DFT results

bare TiN(100), surface Ti atom (bonded to 5 N, and to Si of the adsorbate; 0.1 Å below the adsorbate-free surface's top heavy atom) beside reacted SiMeCl3 (split into CH3Cl2Si (on Ti) and Cl (on Ti)), coverage 0.86 per nm² by RPBE ΔSCF on r²SCAN+rVV10 geometries (remark: its lab check passed, but had no case like this; other products may be lower) → ΔEB(Ti 2p3/2) relative to the substrate line 0.00 eV
hydroxylated anatase TiO2(001) at a terminal OH coverage of 4.7 nm⁻², Ti atom (in C7H11NTi; bonded to N and 5 C, and to 2 O of the surface) of the adsorbed product of the step O-H* + O-Ti(C5H5)(NMe2)2* → (O)2Ti(C5H5)(NMe2)* + HNMe2 (earlier: TiCp(NMe2)3 binds at O-H and loses NMe2 as HNMe2), coverage 0.78 × 10¹⁴ cm⁻² by PBEsol ΔSCF on r²SCAN+rVV10 geometries (remark: not checked against measurements; the real surface's full reconstruction is left out; the product may have lower forms; less sure for a transition metal in a compound) → core-level Ti 2p3/2 binding-energy shift (relative to Ti bonded to 3 N and 5 C in gaseous TiCp(NMe2)3) 1.17 eV